Simulation summary

Crystal & Symmetry & System & Method & Remark & ZPE-uncorrected E_bind(P_i–vacancy) with attraction taken as positive [eV] & Eb(P–vacancy) for interstitial P (positive = bound, incl. r²SCAN ZPE) [eV] \\
\hline
titanium disilicide (TiSi2) & Cmcm & phosphorus trapped by the titanium vacancy, nearest neighbors of P: 8 Si & r2SCAN+rVV10 on rescaled r2SCAN geometries & not checked against measurements; the lowest interstitial has a host atom off its site, which may take a high barrier to reach; in the undisturbed crystal it would dissolve less, bind to vacancies more strongly and perhaps move faster & 2.87 & 2.88 \\
titanium trialuminide (TiAl3) & I4/mmm & phosphorus trapped by the aluminum vacancy, lowest-energy Al site, P coordinated by 4 Ti and 8 Al & r2SCAN+rVV10 on rescaled r2SCAN geometries & not checked against measurements & 4.55 & 4.56 \\
titanium monosilicide (TiSi) & Pnma & phosphorus trapped by the titanium vacancy, P coordinated by 2 Si and 6 Ti, one Si atom displaced from its own site onto the Ti sublattice & RPBE on rescaled r2SCAN geometries & not checked against measurements & 2.62 & 2.63 \\
tungsten carbide (WC) & P-6m2 & phosphorus trapped by the carbon vacancy, P coordinated by 6 W and 8 C & RPBE on rescaled r2SCAN geometries & not checked against measurements; the small cell strains the interstitial, raising its energy & 6.98 & 6.97 \\